[TPSS] MgCdZnO₃ (space group No. 164), P3̄m1 ordered phase, 33% dissimilar pairs (remark: doubtful: it includes the strain energy of another functional's geometry): ΔE relative to the P3m1 configuration = 0.066 meV per atom
[WC] TiNbVN3 (space group P-6m2), P-6m2 order with 14% unlike pairs (remark: doubtful: it includes the strain energy of another functional's geometry): ΔE relative to the P3m1 configuration = 1.481 meV per atom
[PET-OMat-S+D3(BJ) (machine-learned potential)] W2SSe3 (space group P-3m1): ΔE relative to the P3m1 configuration = 1.255 meV per atom
[LDA] Pt3Se4Te2 (space group P-3m1), P-3m1 order with 67% unlike pairs (remark: doubtful: it includes the strain energy of another functional's geometry): ΔE relative to the P3m1 configuration = 2.982 meV per atom
[LDA] ordered SnS₁.₆Se₀.₄ (space group No. 164), P3̄m1 ordered phase, 10% dissimilar pairs: ΔE relative to the P3m1 configuration = 0.014 meV per atom
[TPSS] HfTaMoC₃ (space group No. 164), P3̄m1 ordered phase, 0% dissimilar pairs (remark: doubtful: it includes the strain energy of another functional's geometry): ΔE relative to the P3m1 configuration = 14.34 meV per atom
[PBE+D3(BJ)] Al4SeS3 (space group P-3m1), P-3m1 order with 0% unlike pairs: ΔE relative to the P3m1 configuration = -0.172 meV per atom
[PBE] ordered ZnSe₀.₅Te₀.₅ (space group No. 31): ΔE relative to the P3m1 configuration = -5.951 meV per atom
[PET-OMat-S (machine-learned potential)] YScInN₃ (space group No. 164), P3̄m1 ordered phase, 0% dissimilar pairs: ΔE relative to the P3m1 configuration = 1.229 meV per atom
[r2SCAN] W2S3Se (space group P-3m1) (remark: doubtful: it includes the strain energy of another functional's geometry): ΔE relative to the P3m1 configuration = 0.668 meV per atom
[PET-MAD-S 1.6 (machine-learned potential)] ordered Hf₀.₅Zr₀.₅N (space group No. 164), P3̄m1 ordered phase, 25% dissimilar pairs: ΔE relative to the P3m1 configuration = 2.666 meV per atom
[rigid-ion Morse (force field)] ordered Mg₀.₅Zn₀.₅O (space group No. 8): ΔE relative to the P3m1 configuration = -0.573 meV per atom
[PBE] AlBP₂ (space group No. 1), atomic ordering with P1 symmetry (remark: doubtful: it includes the strain energy of another functional's geometry): ΔE relative to the P3m1 configuration = -41.97 meV per atom
[PBE] CrTiNbN₃ (space group No. 164), P3̄m1 ordered phase, 0% dissimilar pairs (remark: doubtful: it includes the strain energy of another functional's geometry): ΔE relative to the P3m1 configuration = 16.98 meV per atom
[GFN1-xTB (tight binding)] WSSe (space group P-6m2), P-6m2 order with 35% unlike pairs: ΔE relative to the P3m1 configuration = -0.602 meV per atom
[PBE] NaAgCl₂ (space group No. 166): ΔE relative to the P3m1 configuration = 1.569 meV per atom